Relaxed structures from a DFT study of an interstitial O2 molecule in amorphous Ga-Zn oxide (Ga:Zn = 1:1)

They can include metastable forms and reference structures, such as a clean host or a free molecule. Learned potentials proposed many of the starting structures, and made any amorphous part.

A periodic cell (Ga36O92Zn36, net moment 2 μB), relaxed in r2SCAN:
164
Lattice="12.5286 0 0 0 12.5286 0 0 0 12.5286" pbc="T T T"
Zn 9.12 4.475 0.104
O 8.854 9.924 0.085
O 2.378 2.562 0.296
O 1.544 8.688 0.32
O 4.364 0.506 0.513
O 7.38 1.092 0.503
Ga 2.861 7.35 0.455
Ga 11.827 3.039 0.569
O 3.372 5.415 0.592
O 9.994 2.888 0.76
O 4.356 8.48 0.794
O 12.114 10.47 1.038
O 5.638 3.868 1.092
O 12.519 4.798 1.065
O 11.398 7.658 1.08
Ga 6.906 6.461 1.465
Ga 0.306 8.82 1.646
Ga 7.888 9.754 1.648
Zn 9.067 1.46 1.713
Zn 6.278 2.253 1.793
O 8.433 5.371 1.767
O 7.944 7.912 1.779
O 12.397 1.929 1.91
Zn 11.959 12.253 1.899
Zn 9.738 7.159 2.028
Ga 4.302 4.698 2.148
O 6.143 10.307 2.119
O 10.003 12.412 2.134
O 1.941 6.964 2.215
Ga 4.394 9.665 2.178
Zn 1.766 2.274 2.326
Ga 1.216 5.297 2.437
O 3.245 11.027 2.441
Zn 4.175 0.176 2.499
O 5.456 6.271 2.58
O 2.566 4.1 2.759
O 6.001 0.72 2.974
O 7.943 2.579 3.016
O 8.609 10.206 3.275
O 3.088 1.437 3.426
Ga 8.567 4.311 3.358
O 0.71 9.104 3.436
Zn 11.256 2.668 3.471
O 0.521 12.216 3.482
O 5.116 3.773 3.674
O 10.338 4.297 3.68
Zn 6.582 11.267 3.737
O 10.339 7.515 3.824
O 4.04 8.706 3.787
Zn 1.817 10.866 3.754
Ga 9.641 11.779 3.831
Ga 5.428 7.497 3.961
Zn 2.136 7.815 3.984
O 0.474 5.381 4.144
Ga 7.035 1.51 4.383
Zn 8.77 8.576 4.444
O 10.602 1.004 4.532
O 0.407 2.492 4.544
Ga 3.934 2.58 4.547
Zn 11.594 8.966 4.497
Zn 11.139 5.882 4.64
O 6.838 8.357 4.642
O 7.991 12.399 4.645
O 7.644 5.247 4.668
Ga 12.453 0.724 4.831
O 10.685 10.625 4.854
Ga 5.87 4.84 4.979
Ga 1.19 4.016 5.195
O 4.756 6.315 5.209
O 5.343 1.697 5.449
O 5.575 11.203 5.416
O 2.942 3.68 5.596
Zn 4.225 9.831 5.55
O 2.448 10.559 5.568
O 7.832 2.405 5.872
O 2.254 7.564 5.905
Zn 9.563 1.607 6.135
O 11.967 7.959 6.165
Zn 4.606 0.063 6.311
Zn 8.571 5.86 6.389
O 8.971 7.893 6.391
O 10.489 5.51 6.472
Zn 7.456 11.715 6.479
O 0.03 12.499 6.517
O 5.641 4.082 6.599
Zn 6.877 8.205 6.571
Zn 10.848 11.246 6.633
Ga 3.814 6.988 6.681
O 2.834 0.521 6.796
Ga 1.648 11.505 6.948
Ga 6.36 2.395 7.026
O 0.824 4.381 6.974
O 4.756 8.554 7.006
O 10.892 2.575 7.142
Ga 1.016 8.313 7.084
O 9.315 12.395 7.136
Ga 11.529 4.273 7.338
Ga 10.548 7.961 7.336
O 6.929 6.397 7.437
Zn 2.833 4.108 7.502
O 7.169 9.97 7.481
O 0.573 10.065 7.549
O 6.352 0.554 7.606
Zn 11.979 1.259 7.932
O 3.855 5.727 8.014
O 10.366 9.839 7.981
Ga 5.693 5.11 8.163
O 3.777 2.625 8.38
Ga 2.51 1.27 8.496
Zn 5.442 9.396 8.598
Ga 8.634 9.89 8.596
O 1.421 7.664 8.728
O 6.38 3.235 8.796
O 1.856 11.965 8.85
Zn 9.496 0.31 9.026
O 0.899 2.042 9.025
O 10.976 7.345 9.012
O 4.892 11.225 8.97
O 8.93 5.326 9.088
Zn 12.03 10.641 9.085
O 11.681 4.494 9.191
Ga 6.448 12.217 9.248
Zn 7.717 6.834 9.276
O 11.441 12.495 9.341
Zn 8.252 3.615 9.466
O 8.089 11.412 9.629
O 9.03 1.926 9.842
Ga 4.939 2.343 9.816
O 8.356 8.546 9.81
O 6.054 5.763 9.88
Ga 10.53 5.784 9.854
Zn 2.105 6.342 9.911
Ga 3.322 11.566 9.863
Ga 0.485 3.58 10.034
Zn -0.001 8.111 10.034
O 3.465 0.937 10.322
O 2.063 4.418 10.374
O 5.674 8.694 10.383
O 6.143 1.004 10.551
Zn 0.088 0.757 10.69
O 12.059 9.817 10.847
Ga 5.184 7.018 10.911
O 4.631 3.607 11.115
O 0.411 6.553 11.101
O 3.396 7.103 11.145
Zn 7.57 9.754 11.138
O 3.012 10.486 11.223
Zn 8.084 1.804 11.424
O 12.267 2.618 11.391
O 7.712 3.775 11.491
O 10.347 5.659 11.705
O 9.777 12.377 11.738
Zn 4.623 9.69 11.781
O 6.157 10.911 11.812
Ga 2.991 4.048 11.937
Ga 6.078 4.455 11.882
Zn 1.183 10.463 11.985
O 1.229 12.492 12.014
O 10.853 0.261 12.136
Ga 2.797 0.912 12.128
Ga 5.976 0.095 12.291
O 6.24 6.276 12.309
Zn 10.731 9.83 12.335
Ga 11.919 6.237 12.521

A periodic cell (Ga36O92Zn36, net moment 2 μB), relaxed in HSE06:
164
Lattice="12.5286 0 0 0 12.5286 0 0 0 12.5286" pbc="T T T"
Zn 9.125 4.468 0.1
O 8.857 9.895 0.097
O 2.394 2.556 0.283
O 1.545 8.678 0.325
O 4.357 0.492 0.505
O 7.368 1.086 0.494
Ga 2.871 7.353 0.465
Ga 11.832 3.046 0.577
O 3.372 5.416 0.593
O 10.006 2.895 0.774
O 4.349 8.494 0.797
O 12.115 10.459 1.041
O 5.625 3.859 1.089
O 12.524 4.809 1.067
O 11.398 7.664 1.074
Ga 6.91 6.458 1.46
Ga 0.313 8.819 1.646
Zn 9.061 1.461 1.697
Ga 7.89 9.741 1.655
Zn 6.286 2.251 1.793
O 8.426 5.364 1.762
O 7.945 7.903 1.785
O 12.411 1.954 1.92
Zn 11.956 12.227 1.931
Zn 9.741 7.16 2.033
Ga 4.306 4.705 2.144
O 6.15 10.299 2.121
O 10.008 12.424 2.147
O 1.948 6.962 2.22
Ga 4.404 9.664 2.185
Zn 1.786 2.288 2.299
Ga 1.222 5.3 2.439
Zn 4.169 0.182 2.493
O 3.263 11.022 2.464
O 5.462 6.273 2.574
O 2.574 4.108 2.746
O 5.996 0.722 2.979
O 7.939 2.576 3.015
Ga 8.565 4.306 3.348
O 8.608 10.207 3.273
O 3.094 1.452 3.416
O 0.714 9.101 3.432
Zn 11.27 2.67 3.481
O 0.524 12.213 3.5
O 5.117 3.786 3.672
O 10.331 4.291 3.667
Zn 6.578 11.278 3.731
O 10.347 7.513 3.824
O 4.056 8.7 3.787
Zn 1.825 10.869 3.765
Ga 9.633 11.778 3.832
Ga 5.438 7.491 3.959
Zn 2.146 7.824 3.985
O 0.475 5.36 4.139
Ga 7.034 1.509 4.382
Zn 8.777 8.578 4.446
O 10.603 1 4.537
Ga 3.937 2.592 4.533
Zn 11.602 8.962 4.502
O 0.394 2.483 4.578
Zn 11.136 5.865 4.632
O 6.848 8.337 4.64
O 7.989 12.401 4.639
O 7.647 5.233 4.664
Ga 12.447 0.719 4.84
O 10.675 10.62 4.848
Ga 5.875 4.839 4.98
Ga 1.187 4.006 5.199
O 4.768 6.315 5.207
O 5.341 1.71 5.442
O 5.567 11.212 5.411
O 2.939 3.681 5.582
Zn 4.228 9.831 5.552
O 2.454 10.568 5.581
O 7.827 2.392 5.873
O 2.262 7.574 5.911
Zn 9.566 1.609 6.136
O 11.972 7.979 6.183
Zn 4.601 0.08 6.3
Zn 8.583 5.864 6.378
O 8.984 7.894 6.395
O 10.496 5.486 6.461
Zn 7.441 11.724 6.477
O 0.025 12.489 6.52
O 5.652 4.085 6.598
Zn 6.884 8.203 6.567
Zn 10.828 11.251 6.622
Ga 3.823 6.992 6.672
O 2.83 0.519 6.809
Ga 6.359 2.398 7.022
O 0.824 4.367 6.973
O 4.763 8.552 7.004
Ga 1.645 11.505 6.957
Ga 1.024 8.316 7.095
O 9.302 12.395 7.13
O 10.889 2.57 7.162
Ga 11.534 4.264 7.34
Ga 10.551 7.985 7.343
O 6.943 6.395 7.436
Zn 2.848 4.111 7.485
O 7.169 9.97 7.476
O 6.336 0.562 7.608
O 0.592 10.062 7.574
Zn 11.992 1.257 7.932
O 3.872 5.726 7.992
O 10.357 9.851 7.984
Ga 5.701 5.119 8.156
O 3.768 2.627 8.387
Ga 2.51 1.271 8.5
Zn 5.444 9.403 8.598
Ga 8.625 9.901 8.593
O 1.42 7.654 8.729
O 6.374 3.238 8.789
O 1.858 11.973 8.853
Zn 9.491 0.323 9.013
O 0.903 2.046 9.034
O 10.964 7.348 9.01
O 4.889 11.226 8.979
O 8.94 5.327 9.103
Zn 12.024 10.655 9.092
O 11.691 4.5 9.19
Ga 6.437 12.223 9.244
Zn 7.726 6.83 9.277
O 11.436 12.504 9.346
Zn 8.25 3.62 9.463
O 8.074 11.419 9.616
O 9.004 1.923 9.839
Ga 4.936 2.357 9.81
O 8.344 8.558 9.799
O 6.053 5.772 9.872
Ga 10.541 5.785 9.855
Zn 2.094 6.354 9.942
Ga 3.319 11.569 9.862
Ga 0.484 3.584 10.04
Zn 12.521 8.104 10.022
O 3.466 0.936 10.317
O 2.053 4.424 10.392
O 5.667 8.687 10.38
O 6.125 1.004 10.549
Zn 0.109 0.775 10.676
O 12.059 9.807 10.843
Ga 5.186 7.015 10.907
O 4.632 3.615 11.111
O 0.39 6.552 11.098
Zn 7.578 9.758 11.143
O 3.404 7.1 11.159
O 3.013 10.491 11.217
Zn 8.017 1.82 11.396
O 12.268 2.626 11.4
O 7.702 3.786 11.496
O 10.35 5.66 11.705
O 9.76 12.312 11.736
Zn 4.621 9.687 11.771
O 6.157 10.911 11.811
Ga 2.996 4.051 11.938
Ga 6.071 4.456 11.892
Zn 1.183 10.454 11.976
O 1.235 12.491 11.999
O 10.784 0.253 12.126
Ga 2.799 0.907 12.117
Ga 5.967 0.087 12.289
O 6.234 6.273 12.309
Zn 10.741 9.784 12.346
Ga 11.916 6.237 12.524

A periodic cell (Ga36O92Zn36, charge -1, net moment 1 μB), relaxed in r2SCAN:
164
Lattice="12.5286 0 0 0 12.5286 0 0 0 12.5286" pbc="T T T"
Zn 9.085 4.541 0.104
O 8.848 9.854 0.09
O 2.33 2.538 0.28
O 1.53 8.667 0.333
O 4.355 0.516 0.448
Ga 2.85 7.34 0.441
O 7.349 1.201 0.453
Ga 11.773 3.013 0.531
O 9.913 2.826 0.61
O 3.337 5.394 0.581
O 4.347 8.48 0.761
O 12.511 4.739 1.014
O 5.606 3.871 1.083
O 12.114 10.43 1.078
O 11.447 7.512 1.195
Ga 6.874 6.453 1.453
Ga 0.266 8.781 1.643
Ga 7.885 9.733 1.64
Zn 9.007 1.39 1.688
Zn 6.262 2.253 1.767
O 8.392 5.353 1.764
O 7.92 7.888 1.811
Zn 11.949 12.255 1.845
O 12.33 1.919 1.883
Zn 9.725 7.173 2.033
Ga 4.264 4.689 2.134
O 6.133 10.277 2.108
O 9.998 12.401 2.147
O 1.959 6.931 2.212
Ga 4.378 9.657 2.155
Zn 1.715 2.25 2.313
Zn 4.168 0.178 2.422
Ga 1.187 5.28 2.399
O 3.233 11.024 2.403
O 5.423 6.264 2.567
O 2.528 4.076 2.746
O 5.988 0.709 2.95
O 7.934 2.563 3.005
O 8.592 10.193 3.275
O 3.075 1.42 3.38
Ga 8.538 4.297 3.353
O 0.694 9.079 3.436
Zn 11.216 2.642 3.475
O 0.501 12.22 3.455
O 10.32 4.289 3.614
O 5.082 3.768 3.655
Zn 1.791 10.859 3.706
Zn 6.56 11.266 3.709
O 10.302 7.513 3.843
O 4.018 8.702 3.764
Ga 9.632 11.762 3.833
Ga 5.402 7.492 3.946
Zn 2.118 7.798 3.97
O 0.436 5.37 4.1
Ga 7.016 1.499 4.365
O 10.581 0.994 4.535
O 0.396 2.478 4.5
Ga 3.907 2.558 4.517
Zn 8.738 8.567 4.45
Zn 11.578 8.953 4.497
Zn 11.109 5.869 4.623
O 6.809 8.342 4.642
O 7.973 12.391 4.627
O 7.62 5.238 4.657
Ga 12.432 0.711 4.819
O 10.67 10.612 4.863
Ga 5.841 4.837 4.956
Ga 1.167 4.014 5.153
O 4.722 6.308 5.189
O 5.321 1.687 5.419
O 5.559 11.19 5.389
Zn 4.208 9.823 5.53
O 2.439 10.561 5.518
O 2.906 3.64 5.578
O 7.81 2.396 5.857
O 2.228 7.549 5.891
Zn 9.538 1.598 6.147
O 11.934 7.926 6.162
Zn 4.603 0.049 6.301
O 10.451 5.458 6.435
Zn 8.55 5.846 6.404
O 8.943 7.882 6.404
Zn 7.444 11.708 6.459
O 0.019 12.488 6.501
O 5.606 4.075 6.568
Zn 6.846 8.192 6.568
Zn 10.839 11.244 6.643
Ga 3.784 6.972 6.67
O 2.833 0.491 6.795
O 0.8 4.45 6.913
Ga 1.638 11.489 6.906
Ga 6.329 2.394 7.002
O 4.722 8.543 6.995
O 10.918 2.556 7.077
Ga 0.984 8.279 7.075
O 9.291 12.383 7.129
Ga 11.523 4.257 7.314
Ga 10.522 7.987 7.343
O 6.895 6.383 7.417
Zn 2.774 4.074 7.487
O 0.553 10.044 7.489
O 7.139 9.963 7.454
O 6.329 0.548 7.567
Zn 11.966 1.25 7.946
O 3.816 5.698 7.989
O 10.349 9.838 7.977
Ga 5.656 5.099 8.144
O 3.765 2.605 8.35
Ga 2.477 1.252 8.486
Zn 5.415 9.389 8.59
Ga 8.609 9.891 8.566
O 1.396 7.659 8.726
O 0.914 2.146 8.836
O 6.338 3.258 8.763
O 1.803 11.921 8.821
O 4.846 11.219 8.926
Zn 9.455 0.312 9.037
O 10.957 7.335 9.004
O 8.895 5.333 9.069
Zn 12.138 10.697 9.072
O 11.669 4.479 9.171
Ga 6.407 12.216 9.215
Zn 7.684 6.841 9.267
O 11.416 12.501 9.323
Zn 8.178 3.619 9.464
O 8.052 11.41 9.586
O 9.046 1.982 9.755
Ga 4.912 2.349 9.789
Ga 10.506 5.763 9.823
O 8.306 8.562 9.789
Ga 3.281 11.555 9.837
O 6.021 5.777 9.855
Zn 2.055 6.322 9.913
Ga 0.458 3.507 9.999
Zn 12.489 8.129 10.033
O 3.37 0.925 10.296
O 2.002 4.398 10.391
O 5.629 8.702 10.376
O 6.061 1.005 10.465
O 12.104 9.855 10.815
Zn 12.288 0.627 10.947
Ga 5.158 7.022 10.904
O 4.604 3.605 11.098
O 0.394 6.58 11.098
O 3.368 7.071 11.134
Zn 7.598 9.827 11.13
O 3.01 10.508 11.233
O 12.203 2.558 11.352
O 7.718 3.803 11.476
Zn 8.583 1.918 11.581
O 10.346 5.645 11.68
Zn 4.647 9.741 11.78
O 6.163 10.972 11.78
O 9.463 0.04 11.856
Ga 2.96 4.023 11.928
Ga 6.067 4.428 11.873
Zn 1.19 10.435 12.006
O 10.739 12.239 12.007
Ga 2.742 0.882 12.108
O 1.166 12.461 12.091
Ga 6.003 0.191 12.201
O 6.215 6.262 12.295
Zn 10.707 10.165 12.272
Ga 11.914 6.209 12.506

A periodic cell (Ga36O92Zn36, charge -1, net moment 1 μB), relaxed in HSE06:
164
Lattice="12.5286 0 0 0 12.5286 0 0 0 12.5286" pbc="T T T"
Zn 9.082 4.539 0.103
O 8.851 9.852 0.098
O 2.342 2.533 0.263
O 1.536 8.662 0.346
O 4.35 0.51 0.437
O 7.337 1.196 0.449
Ga 11.767 3.02 0.539
Ga 2.859 7.343 0.452
O 9.911 2.823 0.609
O 3.336 5.393 0.582
O 4.344 8.49 0.764
O 12.508 4.747 1.021
O 5.589 3.858 1.082
O 12.115 10.426 1.08
O 11.45 7.516 1.194
Ga 6.876 6.454 1.444
Ga 0.268 8.783 1.642
Ga 7.888 9.727 1.644
Zn 8.997 1.385 1.685
Zn 6.266 2.249 1.768
O 8.381 5.348 1.76
O 7.925 7.884 1.793
O 12.337 1.941 1.891
Zn 11.944 12.236 1.875
Zn 9.729 7.181 2.036
Ga 4.265 4.695 2.13
O 6.141 10.268 2.111
O 1.968 6.923 2.218
Ga 4.388 9.655 2.159
O 10.001 12.409 2.165
Zn 1.732 2.264 2.28
Zn 4.162 0.183 2.411
Ga 1.19 5.281 2.403
O 3.251 11.018 2.419
O 5.43 6.268 2.559
O 2.532 4.081 2.732
O 5.984 0.708 2.955
O 7.926 2.56 3.006
Ga 8.531 4.293 3.344
O 8.594 10.19 3.272
O 3.078 1.433 3.365
O 0.696 9.077 3.431
Zn 11.229 2.644 3.49
O 0.502 12.217 3.47
O 10.31 4.281 3.599
O 5.079 3.781 3.652
Zn 1.801 10.863 3.712
Zn 6.556 11.275 3.705
O 10.308 7.51 3.844
O 4.033 8.697 3.763
Ga 9.625 11.758 3.839
Ga 5.41 7.486 3.942
Zn 2.127 7.808 3.969
O 0.435 5.347 4.097
Ga 7.014 1.495 4.365
O 10.582 0.99 4.543
O 0.384 2.469 4.533
Ga 3.908 2.567 4.5
Zn 8.747 8.57 4.454
Zn 11.586 8.948 4.505
Zn 11.104 5.851 4.614
O 6.821 8.319 4.635
O 7.971 12.39 4.622
O 7.619 5.222 4.653
Ga 12.426 0.704 4.826
O 10.661 10.605 4.862
Ga 5.842 4.835 4.955
Ga 1.163 4.002 5.158
O 4.732 6.309 5.184
O 5.318 1.699 5.41
O 5.554 11.198 5.387
Zn 4.213 9.823 5.529
O 2.449 10.575 5.525
O 2.904 3.639 5.561
O 7.805 2.383 5.856
O 2.235 7.559 5.896
Zn 9.541 1.597 6.152
O 11.937 7.938 6.179
Zn 4.6 0.065 6.293
O 10.455 5.433 6.424
Zn 8.559 5.85 6.391
O 8.955 7.88 6.406
Zn 7.432 11.714 6.459
O 0.018 12.479 6.503
O 5.616 4.077 6.566
Zn 6.852 8.189 6.561
Zn 10.825 11.245 6.64
Ga 3.793 6.977 6.659
O 2.832 0.488 6.814
O 0.8 4.427 6.914
Ga 1.64 11.49 6.91
Ga 6.328 2.397 6.995
O 4.73 8.54 6.989
O 10.909 2.553 7.103
Ga 0.989 8.279 7.083
O 9.281 12.383 7.127
Ga 11.525 4.249 7.319
O 6.908 6.382 7.416
Ga 10.524 8.007 7.35
O 7.141 9.96 7.449
Zn 2.796 4.077 7.468
O 0.57 10.042 7.499
O 6.315 0.556 7.566
Zn 11.983 1.25 7.942
O 3.833 5.7 7.965
O 10.34 9.845 7.979
Ga 5.665 5.109 8.135
O 3.755 2.608 8.36
Ga 2.477 1.252 8.497
Zn 5.418 9.393 8.587
Ga 8.602 9.898 8.564
O 1.385 7.651 8.728
O 6.333 3.262 8.753
O 1.805 11.917 8.822
O 0.916 2.137 8.862
O 4.847 11.219 8.931
Zn 9.456 0.316 9.031
O 10.938 7.334 9.004
O 8.9 5.329 9.091
Zn 12.166 10.721 9.08
O 11.678 4.487 9.173
Ga 6.398 12.224 9.21
Zn 7.691 6.837 9.271
O 11.415 12.509 9.32
Zn 8.166 3.62 9.475
O 8.039 11.415 9.575
O 9.02 1.974 9.76
Ga 4.915 2.362 9.781
O 6.018 5.785 9.845
Ga 10.511 5.761 9.828
O 8.291 8.575 9.783
Ga 3.281 11.553 9.833
Zn 2.037 6.337 9.946
Ga 0.457 3.51 10.006
Zn 12.471 8.125 10.024
O 3.371 0.917 10.287
O 1.99 4.406 10.408
O 5.614 8.69 10.369
O 6.045 1.007 10.458
O 12.114 9.854 10.809
Zn 12.287 0.644 10.949
Ga 5.155 7.015 10.899
O 4.605 3.611 11.093
O 0.373 6.586 11.103
O 3.372 7.067 11.149
Zn 7.612 9.848 11.134
O 3.015 10.511 11.226
O 12.2 2.572 11.363
O 7.707 3.805 11.486
Zn 8.573 1.922 11.584
O 10.348 5.643 11.684
Zn 4.649 9.735 11.767
O 6.162 10.976 11.778
O 9.462 0.032 11.872
Ga 2.964 4.026 11.927
Ga 6.059 4.421 11.886
Zn 1.197 10.428 12.001
O 10.712 12.227 11.982
Ga 2.744 0.879 12.092
O 1.173 12.462 12.072
Ga 5.994 0.191 12.19
O 6.208 6.253 12.293
Zn 10.716 10.157 12.27
Ga 11.909 6.209 12.513

A periodic cell (Ga36O92Zn36, charge -2), relaxed in r2SCAN:
164
Lattice="12.5286 0 0 0 12.5286 0 0 0 12.5286" pbc="T T T"
Ga 11.931 6.196 0.011
Zn 9.134 4.399 0.198
O 8.642 10.055 0.248
O 2.365 2.537 0.3
O 1.482 8.588 0.361
O 4.278 0.47 0.507
O 7.31 1.011 0.477
Ga 11.877 3.016 0.545
Ga 2.862 7.306 0.518
Zn 10.27 10.966 0.529
O 3.402 5.349 0.613
O 4.341 8.46 0.799
O 0.151 4.756 0.984
O 5.678 3.817 1.138
O 12.077 10.473 1.065
O 10.168 3.145 1.255
O 11.447 7.447 1.263
Ga 6.876 6.399 1.487
Zn 9.222 1.359 1.566
Ga 0.173 8.813 1.616
Zn 12.361 12.37 1.687
Zn 6.364 2.181 1.778
O 8.41 5.345 1.818
O 7.896 7.859 1.828
Ga 7.748 9.688 1.767
O 12.478 1.891 1.864
Zn 9.704 7.102 2.066
O 10.124 12.267 2.101
Ga 4.306 4.631 2.168
Ga 4.326 9.639 2.19
O 6.053 10.296 2.201
O 2.1 6.891 2.275
Zn 1.804 2.267 2.367
Ga 1.252 5.282 2.427
O 3.191 11.012 2.392
Zn 4.168 0.15 2.488
O 5.424 6.223 2.598
O 2.573 4.066 2.806
O 5.997 0.683 3.01
O 7.992 2.514 3.006
O 8.578 10.184 3.339
Zn 11.199 2.721 3.365
Ga 8.582 4.254 3.383
O 0.679 9.055 3.408
O 3.107 1.396 3.463
O 0.577 12.225 3.457
O 5.094 3.723 3.707
Zn 1.783 10.805 3.715
O 4.012 8.684 3.797
Zn 6.578 11.304 3.772
Ga 9.703 11.761 3.837
O 10.308 4.317 3.887
O 10.296 7.52 3.854
Ga 5.378 7.455 3.97
Zn 2.104 7.79 3.997
O 0.479 5.411 4.115
Ga 7.081 1.496 4.389
O 0.383 2.534 4.445
O 10.59 1.013 4.451
Zn 8.722 8.552 4.476
Zn 11.567 8.954 4.488
Ga 3.948 2.513 4.613
Ga 12.436 0.758 4.746
O 7.607 5.204 4.663
Zn 11.155 5.928 4.7
O 6.785 8.303 4.66
O 8.042 12.392 4.656
O 10.749 10.638 4.868
Ga 5.837 4.809 4.988
Ga 1.182 4.023 5.162
O 4.711 6.275 5.224
O 5.393 1.662 5.476
Zn 4.281 9.797 5.549
O 2.533 10.574 5.482
O 5.64 11.153 5.466
O 2.899 3.584 5.646
O 7.883 2.386 5.885
O 2.239 7.572 5.912
O 11.94 7.889 6.133
Zn 9.602 1.53 6.151
Zn 8.525 5.814 6.346
Zn 4.722 0.016 6.396
O 0.119 0.053 6.434
O 8.91 7.826 6.361
Zn 7.579 11.667 6.511
O 5.651 4.042 6.602
O 10.459 5.587 6.562
Zn 6.859 8.156 6.598
Ga 3.776 6.96 6.705
Zn 10.975 11.113 6.708
O 2.94 0.5 6.82
Ga 1.704 11.546 6.797
O 0.794 4.513 6.905
Ga 6.422 2.375 7.045
O 4.747 8.514 7.02
O 10.923 2.608 7.054
Ga 0.965 8.316 7.057
O 9.419 12.318 7.14
Ga 11.526 4.301 7.337
Ga 10.501 7.84 7.307
O 0.51 10.123 7.302
Zn 2.75 4.053 7.548
O 6.936 6.345 7.481
O 7.177 9.92 7.511
O 6.419 0.519 7.602
Zn 12.055 1.332 7.861
O 10.32 9.694 7.926
O 3.834 5.671 8.006
Ga 5.676 5.07 8.171
O 3.816 2.595 8.405
Ga 2.537 1.235 8.508
Zn 5.46 9.381 8.61
Ga 8.653 9.796 8.629
O 1.023 2.237 8.727
O 1.376 7.718 8.712
O 6.389 3.247 8.8
O 1.879 11.844 8.764
O 4.895 11.224 8.941
O 10.909 7.283 9.01
Zn 9.63 0.161 9.106
Zn 0.024 10.874 9.065
O 11.586 0.053 9.228
O 11.685 4.416 9.201
O 8.942 5.27 9.233
Zn 7.721 6.765 9.346
Ga 6.492 12.205 9.254
Zn 8.284 3.544 9.5
O 8.715 1.728 9.595
O 8.101 11.341 9.651
Ga 4.976 2.361 9.811
O 6.024 5.71 9.902
Ga 10.593 5.732 9.926
O 8.256 8.515 9.884
Ga 3.335 11.532 9.861
Ga 0.516 3.477 10.004
Zn 1.955 6.394 9.97
Zn 12.373 8.205 9.981
O 3.291 0.879 10.343
O 2.014 4.439 10.425
O 5.536 8.624 10.37
O 6.011 0.953 10.521
O 12.336 9.944 10.655
Ga 5.123 6.942 10.924
O 0.205 6.566 10.99
Zn 12.136 0.55 11.061
O 4.648 3.57 11.149
O 3.328 7.037 11.193
Zn 7.596 9.834 11.18
O 2.985 10.571 11.304
Zn 8.272 1.633 11.421
O 12.286 2.537 11.367
O 7.773 3.652 11.571
O 6.064 10.91 11.737
O 10.389 12.365 11.664
O 10.367 5.539 11.774
Zn 4.576 9.653 11.769
Ga 2.989 4.014 11.941
Ga 6.129 4.37 11.921
Zn 1.132 10.375 11.989
Ga 2.671 0.848 12.156
O 10.042 1.169 12.247
Ga 5.89 0.089 12.259
O 6.23 6.211 12.32
O 1.057 12.468 12.295
